First-principles data

formula  symmetry  functional  density of states within about 0.4 eV of the Fermi level [states/eV per atom]
SrMg2PtSn  #42  PBEsol  0.550
In2Ga2SbAs3  P4mm  HSE06  0.290